Formula	System	Functional	Remark	Result
α-cristobalite SiO₂(101) surface with 4.9 single silanol groups per nm²	Si atom (in a molecule with no bond to the surface; bonded to 4 O) of intact adsorbed Si(OEt)4, coverage = 0.61/nm2	PBEsol ΔSCF on r2SCAN+rVV10 geometries	its lab check passed, but had no case like this	binding energy E_b of the silicon 2p3/2 level with respect to the vacuum level of the surface without adsorbates (calibrated to one measured line) 108.20 eV; Si 2p3/2 CLS relative to the substrate component -0.20 eV
Al(CH3)3 adsorbed on Ni(111)	-	rev-vdW-DF2	this method missed its lab check; some starts fell apart, so it may be short-lived	E_ads (negative if bound) -1.50 eV; ΔE_f (vs. Al(s), CH₄(g), H₂(g)) 0.51 eV
amorphous InGaZnO4 of low density (4.75 g/cm³)	Ga atom (neighbours O at 1.81, 1.82 and 1.83 Å; nearest metal In at 3.14 Å; 1.89 Å from the defect) at an O vacancy (charge +1; the missing O was bonded to 2 In and 1 Ga; nearest metals Ga at 1.9 Å, In at 2.0 Å, In at 2.5 Å, Ga at 3.3 Å and In at 3.7 Å)	LAK on r2SCAN geometries	a learned potential made the glass; this form is never the stable one in HSE06	local s spin magnetization inside the PAW sphere 0.025 electrons; atomic p spin population (PAW sphere) 0.050 electrons; on-site d spin population (PAW sphere) 0.013 electrons
Ga₂O₃ in the amorphous state	O atom (bonded to 3 Ga; 3.74 Å from the defect) at an O vacancy holding one H (charge -1; as H on metal; the missing O was bonded to 3 Ga; nearest metals Ga at 1.6 Å, Ga at 1.9 Å, Ga at 2.4 Å, Ga at 3.2 Å and Ga at 3.5 Å)	LAK on r2SCAN geometries	such values missed their lab check; a learned potential made the glass; metals trap two of the electrons, and in HSE06 such forms are almost never as stable as charge +1; the sign means little, as η is near 1	C_Q(¹⁷O) -4.68 MHz